Task: estimate the r2SCAN result for BaIr$_2$SnSb (space group #11).
Answer: interband ε2 (3 eV) 7.8 and interband ε2 (5 eV) 6.9

Q: What does r2SCAN give for Zr$_2$RhAu$_3$ (space group #99)?
A: The mean Bader basin volume (Zr) is 13.0 Å³, the mean Bader basin volume (Rh) is 19.3 Å³ and the mean Bader basin volume (Au) is 21.2 Å³.

Task: estimate the r2SCAN result for Y2FeGe4 (space group Amm2).
Answer: mean Bader basin volume (Y) 15.8 Å³, mean Bader basin volume (Fe) 13.8 Å³ and mean Bader basin volume (Ge) 23.0 Å³

Task: estimate the r2SCAN result for Sc3Zn4Ga2 (space group C2/m).
Answer: bulk modulus 89 GPa

Task: estimate the r2SCAN result for La$_3$Rh$_2$Ge$_3$ (space group #63).
Answer: shear modulus 22.7 GPa, Young's modulus 62.2 GPa, Poisson ratio 0.37, density 7.58 g/cm³, hydrostatic bulk modulus 76.5 GPa and universal anisotropy index 0.67

Task: estimate the r2SCAN result for PrPt (space group #63).
Answer: interband ε2 (0.5 eV) 33, interband ε2 (0.75 eV) 24, interband ε2 (1 eV) 13, interband ε2 (1.25 eV) 10, interband ε2 (1.5 eV) 9.8 and interband ε2 (2 eV) 14

Task: estimate the r²SCAN+rVV10 result for C$_{12}$H$_{17}$NO$_3$S (space group #2).
Answer: mean electron mass 15.00 electron masses

Q: What does r2SCAN give for V$_4$MnRu$_5$ (space group #123)?
A: The site moments (Mn) is 3.87 μB.